{"formula": "pristine TiC(100)", "case": "reaction MoO2Cl2 → MoOCl2* + O*, 1.21 nm² slab cell, gas phase at 10 Pa", "xc": "transition-state theory on r²SCAN+rVV10", "remark": "this method missed its lab check on sticking probabilities; a higher saddle may lie on the way; a structure isn't fully relaxed; the product can fall back, so it assumes a further step that takes 1 s; with estimated vibrations", "log10 of the net rate per site in s⁻¹, ignoring competing reactions (150 °C)": -14.2, "log10 of the net rate per site in s⁻¹, ignoring competing reactions (250 °C)": -11.2, "log10 of the net rate per site in s⁻¹, ignoring competing reactions (350 °C)": -9.1, "log10 of the net rate per site in s⁻¹, ignoring competing reactions (450 °C)": -7.7}
{"formula": "monoclinic HfO2", "sg": "P21/c", "case": "cobalt interstitial defect (Co_i), charge +3, spin 1, about Ci symmetry, nucleus: Hf with 7 O at 2.02 to 2.22 Å and 1 Co at 2.59 Å, 2.59 Å from the atom with the most spin, mean of 2 alike", "xc": "HSE06 hybrid DFT", "net spin on the atom (in its Voronoi cell) [electrons]": -0.001, "net d spin on the atom (in its PAW sphere) [electrons]": -0.001}
{"formula": "free pair of neutral oxygen and germanium atoms", "case": "lowest-lying state found, measured from the free-atom dissociation limit", "xc": "scalar-relativistic LDA", "remark": "not checked against measurements", "interaction energy (1 Å apart) [eV]": 28.40, "interaction energy (1.1 Å apart) [eV]": 11.65, "interaction energy (1.2 Å apart) [eV]": 1.804, "interaction energy (1.3 Å apart) [eV]": -3.760, "interaction energy (1.4 Å apart) [eV]": -6.705}
{"formula": "the gas-phase dissociation Zn(NEt2) → Zn + NEt2", "xc": "PBE0-D3(BJ)//ωB97X-D3(BJ)", "remark": "not checked against measurements", "bond dissociation energy at 0 K [eV]": 0.42}
{"formula": "isolated slab with 2 metal-atom layers built from bulk non-polar Pbcn Hf0.5Zr0.5O2 in the (100) orientation", "case": "Miller indices referred to a 4.9 × 5.7 × 5.2 Å cell, alternating Hf and Zr planes, clean surface", "xc": "r²SCAN+rVV10", "remark": "not checked against measurements; the film left that phase as it relaxed, and what it became depends on the search", "mean cation Bader charge in cation layer 1 (counted from the surface, mean of both faces) [e]": 2.61}
{"formula": "the second intermediate in the aqueous cleavage of the Ge-Ge bond of GeH2(GeH3)-GeH3 (a cluster model of germanium) by NH3", "case": "3 further explicit waters, etchant at 1 mol/L, direct path with no adduct; at this point: with the bond broken and a new group on the center", "xc": "ωB97M-V/SMD//B3LYP-D4", "intrinsic atomic orbital charge on the central Ge [e]": 0.59, "intrinsic atomic orbital charge on the leaving Ge [e]": -0.40}
{"formula": "α-cristobalite SiO2(101) with 4.9 Q3 silanols (single Si-OH) per nm²", "case": "reaction O-TaCl4* + GeH4 → O-TaHCl3* + GeH3Cl (ligand swap with a co-reactant; following O-H* + TaCl5 → O-TaCl4* + HCl; the grafted Ta is bonded to one O and one OH of the surface), in-plane supercell area 1.63 nm²", "xc": "transition-state theory on ωB97M-V//r²SCAN+rVV10", "remark": "not checked against measurements; the products lie above the transition state", "log10 of the rate constant of crossing the barrier in s⁻¹ (from the adsorbed state, 300 °C)": 2.2, "log10 of the rate constant of crossing the barrier in s⁻¹ (from the adsorbed state, 400 °C)": 3.6}
{"formula": "surface step Al(CH3)3* + RuCl2(CO)3* → Al(CH3)3Cl* + RuCl(CO)3* on the aluminum-terminated (100) face of RuAl", "xc": "optB88-vdW//rev-vdW-DF2", "remark": "the same calculation in rev-vdW-DF2 missed its lab check; no saddle, as the path falls straight to the products; the top lies below the separated reactants or products", "energy of the proposed path's top above the separately adsorbed reactants [eV]": -0.08}
{"formula": "C* on Ru(10-15) with 14.8 pre-adsorbed O* per nm²", "case": "slab cell with a surface area of 1.35 nm²", "xc": "optB88-vdW//rev-vdW-DF2", "remark": "the same calculation in rev-vdW-DF2 missed its lab check on clean surfaces; the surface itself rearranges; the layer rearranges into a higher form than its reference, and a lower one may exist; the search may have missed a lower arrangement of the layer", "formation energy (against CH4(g) and H2(g)) [eV]": 2.22, "change in adsorption energy from the clean surface (positive if weaker) [eV]": 1.07}
{"formula": "one Mg interstitial in carbon-doped oxide (SiCOH) with a methyl-to-Si ratio of 1/3", "case": "charge 0 e, most stable site in each amorphous cell, cell-averaged", "xc": "PBEsol on r²SCAN geometries", "remark": "not checked against measurements; the glass is a bond-switching model", "solution energy (against bulk Mg) [eV]": 0.77, "solution energy (against a free Mg atom) [eV]": -0.94}
{"formula": "Pca2₁ HfO2 with 3.12% Ba on cation sites, compensated by vacancies on 1.56% of O sites", "case": "fully relaxed (zero stress), one Hf31BaO63 SQS realization, single ferroelectric domain, Voigt axes 1 ∥ long lattice vector and 3 ∥ P counted from fluorite", "xc": "DFT-LDA", "remark": "not checked against measurements", "elastic constant C11 [GPa]": 406, "elastic constant C22 [GPa]": 378, "elastic constant C33 [GPa]": 376, "elastic constant C23 [GPa]": 127, "elastic constant C13 [GPa]": 127, "elastic constant C12 [GPa]": 158}
{"formula": "R-type MoS2 homobilayer switching from AbA BcB to AbA CaC stacking by interlayer sliding", "case": "compressive normal stress of 0.5 GPa across the layers, letters run bottom to top, capital letters denote anions", "xc": "DFT-LDA", "remark": "the same calculation in r2SCAN+rVV10 missed its lab check", "width of a shear domain wall (Frenkel-Kontorova model) [nm]": 3.22}
{"formula": "Ni4YSi", "sg": "Cmmm", "case": "a < b setting", "xc": "PBEsol + Boltzmann transport", "remark": "the same calculation in r2SCAN missed its lab check", "phonon-limited resistivity at 295 K (along a) [μΩ cm]": 18.5, "phonon-limited resistivity at 295 K (along b) [μΩ cm]": 11.6, "phonon-limited resistivity at 295 K (along c) [μΩ cm]": 14.6, "phonon-limited resistivity at 295 K (averaged over directions) [μΩ cm]": 14.4}
{"formula": "dissociation of adsorbed CF3CCHC(CF2)O into CF2CCHC(CF2)O* and F* on Al-terminated θ-CuAl2(001)", "xc": "harmonic transition-state theory on RPBE//rev-vdW-DF2", "remark": "the barrier may be far too high, as the path may not begin at the reactant's lowest pose", "log10 of the forward rate constant in s⁻¹ (200 °C)": 6.9, "log10 of the forward rate constant in s⁻¹ (300 °C)": 7.9, "log10 of the forward rate constant in s⁻¹ (400 °C)": 8.6, "log10 of the backward rate constant in s⁻¹ (300 °C, per site at unit coverages)": -4.9}
{"formula": "amorphous Al2O3 with 7.2 OH per nm²", "case": "reaction O-H* + Ru(EtCp)(dmpd) → O-Ru(EtCp)* + Hdmpd (Ru(EtCp)(dmpd) = (2,4-dimethylpentadienyl)(ethylcyclopentadienyl)ruthenium), 1.11 nm² cell, gas at 10 Pa", "xc": "transition-state theory on ωB97M-V//r²SCAN+rVV10", "remark": "r2SCAN+rVV10 missed its lab check on sticking probabilities; crowded by its periodic images; one patch of a glass that a learned potential made; the slab has a lower form", "log10 of the net rate per site in s⁻¹, ignoring competing reactions (150 °C)": -4.5, "log10 of the net rate per site in s⁻¹, ignoring competing reactions (250 °C)": -3.7, "log10 of the net rate per site in s⁻¹, ignoring competing reactions (350 °C)": -3.5, "log10 of the net rate per site in s⁻¹, ignoring competing reactions (450 °C)": -3.4}
{"formula": "non-crystalline In–Ga–Zn oxide with [In]:[Ga]:[Zn] = 1:3:2", "case": "Zn atom (neighbours O at 2.02, 2.08, 2.19 and 2.40 Å; H at 1.58 Å; nearest metal Zn at 2.81 Å; 1.58 Å from the defect) at interstitial H (charge -1; as H on metal; nearest metals Zn at 1.6 Å, Ga at 2.2 Å, Zn at 2.7 Å, Ga at 2.9 Å and In at 3.0 Å)", "xc": "HSE06 ΔSCF on r²SCAN geometries", "remark": "not checked against measurements; a learned potential made the glass; usually not the lowest form at this charge; without the cell's charged background, about 0.2 eV higher per unit of positive charge", "core-level Zn 2p binding-energy shift (relative to its element's mean in the defect-free film) [eV]": -0.33}
{"formula": "Al-doped rutile TiO2 with 2 Al replacing Ti and 1 O vacancy per 8 formula units", "case": "film orientation: (101), in-plane lattice: clamped to MoO2, space group: P1, configuration: lowest in energy found, axes: ideal rutile cell", "xc": "r²SCAN+rVV10", "remark": "not checked against measurements", "lattice constant a [Å]": 4.614, "lattice constant b [Å]": 4.849, "lattice constant c [Å]": 2.911, "volume per formula unit [Å³]": 32.49, "largest deviation of a cell angle from 90° [degrees]": 2.7}
{"formula": "low-density amorphous InGaZnO4 (5.53 g/cm³)", "case": "O atom (bonded to 2 In and 1 Ga; 3.57 Å from the defect) at interstitial H (charge -1; as a hydroxyl; nearest metals Ga at 2.4 Å, In at 2.6 Å, In at 2.7 Å, Ga at 2.7 Å and Ga at 2.9 Å)", "xc": "r2SCAN meta-GGA", "remark": "not checked against measurements; a learned potential made the glass; metals trap two of the electrons, and in HSE06 such forms are almost never as stable as charge +1; without the cell's charged background, about 0.2 eV higher per unit of positive charge; with the core hole its sign may differ", "initial-state O 1s binding-energy shift (relative to its element's mean in the defect-free film) [eV]": -0.13, "initial-state O 1s binding-energy shift (relative to the same atom without the defect) [eV]": -0.09}
{"formula": "SiO2/4H-SiC (polar faces)", "case": "C atom (bonded to 1 C at 1.30 Å and 2 Si at 1.83 Å; bonded to the added C; 6.1 Å into the 4H-SiC from the interface at the C face (000-1) of 4H-SiC) at interstitial C (charge +1; spin moment 1 μB; 5.3 Å into the 4H-SiC from the interface at the C face (000-1) of 4H-SiC) in a stack", "xc": "r²SCAN ΔSCF on HSE06 geometries", "remark": "atoms' shifts narrowly missed their lab check; one small model of the interface; the mean of any spin-split line; includes a move of the unpaired electrons, which photoemission may not show", "core-level C 1s binding-energy shift (relative to the same atom without the defect) [eV]": 1.01}
{"formula": "the gas-phase reaction Co(iPr-amd)2 → CoH(iPr-amd) + CH3CH(CH3)NC(CH3)NC(CH3)CH3", "case": "iPr-amd: N,N'-diisopropylacetamidinate", "xc": "optB88-vdW//PBE0-D3(BJ)", "remark": "the same calculation in ωB97M-V missed its lab check on main-group barriers; the saddle lies below the separated products", "activation enthalpy at 298 K (one step) [kJ/mol]": 131.8}
{"formula": "W(110) with a terrace Br coverage of 0.9 nm⁻²", "case": "etch step *W + *Br → WBr(g) (the W is an adatom, and takes Br from the terrace), 1.13 nm² slab cell", "xc": "r²SCAN+rVV10", "W-Br distance at the transition state (a bond that the reaction forms) [Å]": 2.90, "W-Br distance at the transition state (a bond that the reaction breaks, shortest of 3) [Å]": 3.69, "W-Br distance at the transition state (a bond that the reaction breaks, longest of 3) [Å]": 6.26, "lower bound on the transition state's imaginary frequency [cm-1]": 60}
{"formula": "wurtzite CoO(0001) with 5.7 bridging OH per nm² (a model of native cobalt oxide)", "case": "inhibitor layer of pyridine (bound by pyridine → pyridine*), 1.40 nm² supercell, coverage of 0.7 molecules/nm²", "xc": "r²SCAN+rVV10", "remark": "this layer may not form", "fraction of the surface covered by the molecules' van der Waals spheres": 0.15, "diameter of the widest opening [Å]": 9.4, "mean height of the molecules' top atoms above the surface [Å]": 4.4}
{"formula": "gaseous BBrI", "case": "name: bromoiodoboron", "xc": "binary-encounter-Bethe (BEB) theory on Hartree-Fock orbitals with an ωB97M-V threshold", "remark": "not checked against measurements", "peak total electron-impact ionization cross section [Å²]": 10.9, "electron energy at the peak of the ionization cross section [eV]": 58}
{"formula": "the gas-phase protolysis WOCl4 + CH3OH → WO(CH3O)Cl3 + HCl", "xc": "ωB97X-D3(BJ)", "reaction entropy at 298 K and 1 bar [J/(mol K)]": -11.3, "zero-point contribution to the reaction enthalpy [kJ/mol]": -9.2}
{"formula": "gaseous MoOCl2⁻", "case": "doublet, anion of: dichlorooxomolybdenum", "xc": "B2GP-PLYP-D3(BJ)//ωB97X-D3(BJ)", "electronic energy of the quartet relative to the doublet [eV]": 0.33}
{"formula": "Nb at the coincidence interface of Mo(110) with β-Si3N4(0001)", "case": "most stable site, one solute atom per 1.05 nm², matched at 15:2 surface cells, rotated by 19.5°, Si3N4 strained by 3.6% and 1.5%", "xc": "r2SCAN meta-GGA", "remark": "an idealized interface, with no sites tried inside the Si3N4", "shortest Nb-N distance from the solute [Å]": 2.14, "shortest Nb-Mo distance from the solute [Å]": 2.75, "Bader charge of the Nb solute [e]": 1.04, "Hirshfeld magnetic moment of the Nb solute [μB]": 0.00, "Voronoi volume of the Nb solute [Å³]": 16.2}
{"formula": "*CH3CH + *O → *CH2CH + *OH on Cu(111)", "xc": "optB88-vdW//rev-vdW-DF2", "remark": "not checked against measurements", "reaction energy (each species adsorbed separately) [eV]": -0.42}
{"formula": "gaseous NbCl", "case": "name: niobium monochloride", "xc": "B2GP-PLYP-D3(BJ)//ωB97X-D3(BJ)", "remark": "not checked against measurements; a ground state's spin is unsure", "adiabatic electron affinity [eV]": 0.97, "anion vertical detachment energy [eV]": 1.10}
{"formula": "substitutional N at the O site in a-InGaZnO with In:Ga:Zn = 3:2:1", "case": "O site, original bond lengths Ga–O 1.91 Å, In–O 2.17 and 2.21 Å, Zn–O 2.24 Å", "xc": "HSE06 (relaxed in HSE06)", "remark": "a learned potential made the glass; not checked against measurements, and a related check on crystals missed; the RPA puts such levels lower in energy; one site in one model", "transition level below conduction band (+1/-1) [eV]": 1.01}
{"formula": "the reaction AlH(N(CH3)2)2* → AlH(N(CH3)2)* + N(CH3)2* on Al/Ni-terminated NiAl(110)", "xc": "harmonic transition-state theory on RPBE//rev-vdW-DF2", "log10 of the forward rate constant in s⁻¹ (200 °C)": 4.0, "log10 of the forward rate constant in s⁻¹ (300 °C)": 5.8, "log10 of the forward rate constant in s⁻¹ (400 °C)": 7.0, "log10 of the backward rate constant in s⁻¹ (300 °C, per site at unit coverages)": 11.1, "log10 of the reaction probability per collision from the gas (300 °C)": -4.1}
{"formula": "gas-phase electron-impact dissociative ionization CCl + e⁻ → C⁺ + Cl + 2e⁻", "xc": "CCSD(T)//ωB97X-D3(BJ)", "remark": "not checked against measurements", "thermochemical threshold energy at 0 K [eV]": 15.27}
{"formula": "aqueous conversion of [InF5(H2O)]²⁻ (octahedral, singlet) to [InF5]²⁻ (trigonal bipyramidal, singlet)", "case": "equation balanced using liquid H2O", "xc": "ωB97M-V/SMD//B3LYP-D4 with no outer waters", "remark": "not checked against measurements", "standard Gibbs energy change at 25 °C [kJ/mol]": 5.2}